Simulation summary

TiMnPt₂Ga₂ intermetallic (P3̄m1)
functional: r²SCAN
log moment slope with log volume: 0.77
hydrostatic bulk modulus: 153 GPa

Ta₃NbMoS₁₀ (tantalum niobium molybdenum sulfide) (R3m)
functional: r²SCAN+rVV10
log moment slope with log volume: 0.60
hydrostatic bulk modulus: 38.6 GPa

Cr3Fe4 (I4/mmm)
functional: r²SCAN
log moment slope with log volume: 1.48
hydrostatic bulk modulus: 120 GPa

Zr₆FeAl₂ intermetallic (P6̄2m)
functional: r²SCAN
log moment slope with log volume: 4.86
hydrostatic bulk modulus: 102 GPa